First-principles data

Calculations on Mg3Rh2Cd3 [P-62m] with r²SCAN yield a Bader partial charge averaged over Mg sites of 1.56 e, a Bader partial charge averaged over Rh sites of -1.84 e and a Bader partial charge averaged over Cd sites of -0.33 e.

Calculations on BaAu2SiTe4 [I222] with r2SCAN+rVV10 yield a Bader partial charge averaged over Ba sites of 1.46 e, a Bader partial charge averaged over Au sites of -0.25 e, a Bader partial charge averaged over Si sites of 0.85 e and a Bader partial charge averaged over Te sites of -0.45 e.

With r²SCAN, we obtain for Cu₃Al [I4/mmm] a Bader partial charge averaged over Cu sites of -0.55 e and a Bader partial charge averaged over Al sites of 1.64 e.

Calculations on RuIrSi₂ [Cm] with r²SCAN yield a Bader partial charge averaged over Ru sites of -0.68 e, a Bader partial charge averaged over Ir sites of -1.33 e and a Bader partial charge averaged over Si sites of 1.00 e.

Calculations on SrCdInCl₅ [C2/c] with r2SCAN+rVV10 yield a Bader partial charge averaged over Sr sites of 1.63 e, a Bader partial charge averaged over Cd sites of 1.18 e, a Bader partial charge averaged over In sites of 0.82 e and a Bader partial charge averaged over Cl sites of -0.73 e.

With r2SCAN+rVV10, we obtain for BaAg₂Br₄ [I-42d] a Bader partial charge averaged over Ag sites of 0.50 e, a Bader partial charge averaged over Ba sites of 1.56 e and a Bader partial charge averaged over Br sites of -0.64 e.

Calculations on RbLiYCl₅ [C2/c] with r2SCAN+rVV10 yield a Bader partial charge averaged over Rb sites of 0.88 e, a Bader partial charge averaged over Li sites of 0.91 e, a Bader partial charge averaged over Y sites of 2.19 e and a Bader partial charge averaged over Cl sites of -0.80 e.

Calculations on CsAuSiH₆ [P1] with r²SCAN yield a Bader partial charge averaged over Cs sites of 0.85 e, a Bader partial charge averaged over Au sites of -0.20 e, a Bader partial charge averaged over Si sites of 2.76 e and a Bader partial charge averaged over H sites of -0.57 e.

With r²SCAN, we obtain for Mg₄Pt₅Sb₄ [R3m] a Bader partial charge averaged over Mg sites of 1.64 e, a Bader partial charge averaged over Pt sites of -1.49 e and a Bader partial charge averaged over Sb sites of 0.23 e.

With r²SCAN, we obtain for TiPt₃Al [C2/c] a Bader partial charge averaged over Ti sites of 1.62 e, a Bader partial charge averaged over Pt sites of -1.22 e and a Bader partial charge averaged over Al sites of 2.03 e.

With r²SCAN, we obtain for VGe₂ [I4/mmm] a Bader partial charge averaged over V sites of 0.94 e and a Bader partial charge averaged over Ge sites of -0.47 e.

With r²SCAN, we obtain for La₂Cu₄Ga₃Si [P-4m2] a Bader partial charge averaged over La sites of 1.53 e, a Bader partial charge averaged over Cu sites of -0.49 e, a Bader partial charge averaged over Ga sites of -0.23 e and a Bader partial charge averaged over Si sites of -0.38 e.